Computed values

| formula | symmetry | theory | calculated band gap with spin-orbit coupling [eV] | measured |
|---|---|---|---|---|
| Sn3O(PO4)3 | P21/m | DFT-HSE06 | 0.00 | - |
| ZrIrCu | Cmcm | DFT-r2SCAN | 0.00 | - |
| Ag5Au2Ga2 | C2/m | DFT-r2SCAN | 0.00 | - |
| Ge4LaPt2Y | Immm | DFT-r2SCAN | 0.00 | - |
| La2NTe | P4/nmm | DFT-HSE06 | 0.00 | - |
| GaPt2Ta | P63/mmc | DFT-r2SCAN | 0.00 | - |
| Ba2Al2Bi3 | C2/m | DFT-HSE06 | 0.00 | - |
| AlSb3Zr5 | P63/mcm | DFT-r2SCAN | 0.00 | - |
| HfPdAl2 | P4/mmm | DFT-r2SCAN | 0.00 | - |
| BFeW | P-62m | DFT-r2SCAN | 0.00 | - |
| Y5Al2Sn | I4/mcm | DFT-r2SCAN | 0.00 | - |
| B2Ir3U | P6/mmm | DFT-r2SCAN | 0.00 | B2Ir3U (phase not stated): band gap = 0 eV (a metal, no gap) |
| Tl2CrI6 | Fm-3m | r2SCAN+U+rVV10 | 0.00 | - |
| La2RhIn6Sn2 | P4/mmm | DFT-r2SCAN | 0.00 | - |
| La2PtSe | P63/mmc | r2SCAN+rVV10 | 0.00 | - |
| AuRhTe2 | R-3m | DFT-HSE06 | 0.00 | - |